First-principles data

Crystal	System	Theory	Remark	log₁₀ of the equilibrium fractional surface coverage of the undissociated molecule at 250 °C, reactions excluded
amorphous SiO2 with 4.1 OH per nm²	tris(tert-butoxy)(hydroxy)silane adsorbed, 1.45 nm² cell, gas at 10 Pa	transition-state theory on optB88-vdW//r²SCAN+rVV10	not checked against measurements; one patch of a glass that a learned potential made; the slab has a lower form	0.0